crystal & space group & case & method & remark & result & experimental value \\
\hline
Sn3SSe5 & Cm, #8 & atomically thin sheet, 1L & r2SCAN+D3(BJ) & doubtful & VBM depth below vacuum 6.30 eV & - \\
SrBi3 & Pm-3m, #221 & (1 1 1) surface plane, t_film = 11.5 Å & PBEsol & - & surface formation energy 0.47 J/m2 & - \\
rock-salt NaBr & Fm-3m, #225 & (0 0 1) surface plane, t_film = 8.9 Å & r2SCAN & doubtful: it includes the strain energy of another functional's geometry & surface formation energy 0.17 J/m2 & surface energy = 0.178 J/m² ((001) face, extrapolated to 0 K, cleavage or contact angle) \\
Sb2Se3 & Pnma, #62 & atomically thin sheet, 1L & HSE06+D3(BJ) & - & electron affinity (EA) 4.20 eV & Sb2Se3 (Pnma): electron affinity = 4.15 eV \\